First-principles data

formula & system & functional & zero-point correction to the activation barrier from the adsorbed state [eV] & ZPE correction to E_TS (referenced to separated reactants) [eV] & zero-point correction to the co-adsorption energy of both molecules before reaction [eV] & ZPVE correction to ΔE_rxn (separated products relative to separated reactants) [eV] \\
\hline
α-cristobalite SiO₂(101) with a single-silanol density of 4.9 × 10^14 cm⁻² & etch step (*O)3SiF + HF(g) + H2O(g) → (*O)2SiF2 + *OH + H2O(g) (HF breaking the Si-O back bond, with H2O as the proton's relay; biaxially strained by +4%), 1.76 nm² cell & r2SCAN+rVV10 & 0.02 & 0.20 & 0.18 & 0.10 \\